First-principles data

[optB88-vdW] Y3Cu4Si4 (C2/m), zinc atom occupying a copper lattice site (Zn_Cu), substitution level 1/12: electronic density of states near the Fermi level (within about 0.4 eV) = 0.214 states/eV per atom
[TPSS] PdSeS (P2_13): electronic density of states near the Fermi level (within about 0.4 eV) = 0.596 states/eV per atom
[GGA-PBEsol] Ti2TaNbC4 (R-3m), neutral titanium vacancy (V_Ti), 32 atoms/cell: electronic density of states near the Fermi level (within about 0.4 eV) = 0.266 states/eV per atom
[OFR2] Sc2PdAg (P4/mmm), neutral scandium-on-silver antisite defect (Sc_Ag), 32 atoms/cell (remark: doubtful: the average over energy may be far from the value at the Fermi level itself, and can even change the other way): electronic density of states near the Fermi level (within about 0.4 eV) = 0.842 states/eV per atom
[GGA-PBEsol] Fe2Co3 (I4/mmm), copper atom occupying a cobalt lattice site (Cu_Co) (8-fold site), substitution level 1/15: electronic density of states near the Fermi level (within about 0.4 eV) = 0.830 states/eV per atom, spin polarisation of the electronic states near the Fermi level = -57.33 %, M_tot per cell = 50.1 μ_B, largest local magnetic moment (spin contribution) = 2.699 μ_B
[GGA-PBEsol] Sn3Sb4 (C2/m), Ga substituting for Sn (site 1 of 3), 1 in 18: electronic density of states near the Fermi level (within about 0.4 eV) = 0.400 states/eV per atom
[GGA-PBEsol] Sr2CaPt7Al2 (C2/m), Ge substituting for Al, 1 in 6: electronic density of states near the Fermi level (within about 0.4 eV) = 0.389 states/eV per atom
[TM] Np2Se5 (P42/nmc), neutral Se vacancy (4-fold site), 28-atom cell: electronic density of states near the Fermi level (within about 0.4 eV) = 0.903 states/eV per atom, spin polarisation of the electronic states near the Fermi level = 84.32 %, largest local magnetic moment (spin contribution) = 3.645 μ_B
[HSE] La8As3Se5 (R-3m), Br substituting for Se (site 1 of 3), 1 in 10: electronic density of states near the Fermi level (within about 0.4 eV) = 0.392 states/eV per atom
[WC] Zr5CuSb3 (P6_3/mcm), neutral antimony-on-copper antisite defect (Sb_Cu), 36 atoms/cell: electronic density of states near the Fermi level (within about 0.4 eV) = 0.561 states/eV per atom
[r²SCAN+rVV10] Sr3TiFe2O9 (P-3m1), neutral oxygen vacancy (V_O) (next to 1 Fe and 1 Ti), 45 atoms/cell: electronic density of states near the Fermi level (within about 0.4 eV) = 0.130 states/eV per atom, spin polarisation of the electronic states near the Fermi level = -10.21 %, M_tot per cell = 25.92 μ_B, largest local magnetic moment (spin contribution) = 3.718 μ_B
[r²SCAN] Hf2Ni3CuAl2 (P3m1): electronic density of states near the Fermi level (within about 0.4 eV) = 0.453 states/eV per atom
[LDA] Hf2Zr2C3 (P-1), neutral zirconium-on-hafnium antisite defect (Zr_Hf), 28 atoms/cell: electronic density of states near the Fermi level (within about 0.4 eV) = 0.349 states/eV per atom
[GGA-PBEsol] La3Zn2 (I4/mmm), yttrium atom occupying a lanthanum lattice site (Y_La) (13-fold site), substitution level 1/15: electronic density of states near the Fermi level (within about 0.4 eV) = 1.023 states/eV per atom
[GFN1-xTB (tight binding)] TiMo3S8 (Pmm2), neutral sulfur vacancy (V_S) (site 1 of 4), 24 atoms/cell: electronic density of states near the Fermi level (within about 0.4 eV) = 0.491 states/eV per atom
[BLYP] Ba4Sn2Bi5 (P-1): electronic density of states near the Fermi level (within about 0.4 eV) = 0.476 states/eV per atom
[r²SCAN] orthorhombic PdSi: electronic density of states near the Fermi level (within about 0.4 eV) = 0.264 states/eV per atom
[rVV10] HfSeTe (Cm), neutral selenium vacancy (V_Se) (site 3 of 3), 27 atoms/cell: electronic density of states near the Fermi level (within about 0.4 eV) = 0.417 states/eV per atom
[r²SCAN] Pd4Ag2Au (C2): electronic density of states near the Fermi level (within about 0.4 eV) = 0.891 states/eV per atom, E_mix (ref. Pd4Au3 and Pd4Ag3, both Immm) = -8.473 meV atom⁻¹
[GGA-PBEsol] Ti4C3O (Cmmm), neutral carbon vacancy (V_C) (site 1 of 2), 32 atoms/cell: electronic density of states near the Fermi level (within about 0.4 eV) = 0.347 states/eV per atom
[r²SCAN] CrPd3Pt (Cm): electronic density of states near the Fermi level (within about 0.4 eV) = 1.097 states/eV per atom, spin polarisation of the electronic states near the Fermi level = 47.48 %, G_Hill = 52.99 GPa, E_VRH = 145.0 GPa, largest local magnetic moment (spin contribution) = 3.418 μ_B, E_mix (ref. CrPd4 and CrPt4, both I4/m) = -14.28 meV atom⁻¹
[OFR2] La2ScPdO6 (C2/m), neutral oxygen vacancy (V_O) (3-fold site), 30 atoms/cell (remark: doubtful: the average over energy may be far from the value at the Fermi level itself, and can even change the other way): electronic density of states near the Fermi level (within about 0.4 eV) = 0.179 states/eV per atom
[PBEsol+D3(BJ)] In2GaP2As (P-3m1): electronic density of states near the Fermi level (within about 0.4 eV) = 0.470 states/eV per atom
[HSE] Ta2NbIn2S6 (C2), Te substituting for S, 1 in 18: electronic density of states near the Fermi level (within about 0.4 eV) = 0.218 states/eV per atom
[r²SCAN] Ag2SbTe2Se (Cmc2_1): electronic density of states near the Fermi level (within about 0.4 eV) = 0.643 states/eV per atom
[WC] Sc6Al2O (Fm-3m): electronic density of states near the Fermi level (within about 0.4 eV) = 0.958 states/eV per atom
[r²SCAN] MnPd5Bi (P4/mmm), neutral Mn-on-Pd antisite (10-fold site), 28-atom cell: electronic density of states near the Fermi level (within about 0.4 eV) = 0.359 states/eV per atom, spin polarisation of the electronic states near the Fermi level = 2.68 %, M_tot per cell = 23.46 μ_B, largest local magnetic moment (spin contribution) = 4.176 μ_B
[GAM] Nb2Al3 (Fdd2), zinc atom occupying an aluminum lattice site (Zn_Al) (10-fold site), substitution level 1/18: electronic density of states near the Fermi level (within about 0.4 eV) = 0.515 states/eV per atom
[HISS] Mg5Sc4 (I4/mmm), neutral scandium-on-magnesium antisite defect (Sc_Mg) (next to 8 Mg and 4 Sc), 27 atoms/cell (remark: doubtful: the average over energy may be far from the value at the Fermi level itself, and can even change the other way): electronic density of states near the Fermi level (within about 0.4 eV) = 0.681 states/eV per atom
[r²SCAN+rVV10+SOC] B2 RhAl (Pm-3m), zinc atom occupying a rhodium lattice site (Zn_Rh), substitution level 1/32: electronic density of states near the Fermi level (within about 0.4 eV) = 0.313 states/eV per atom
[GGA-PBEsol] Nb7C3N4 (P-6m2), P substituting for N (site 2 of 2), 25% P: electronic density of states near the Fermi level (within about 0.4 eV) = 0.501 states/eV per atom
[r²SCAN-L] Co2NiAg (I4/mmm): electronic density of states near the Fermi level (within about 0.4 eV) = 1.090 states/eV per atom, spin polarisation of the electronic states near the Fermi level = -72.71 %, largest local magnetic moment (spin contribution) = 1.854 μ_B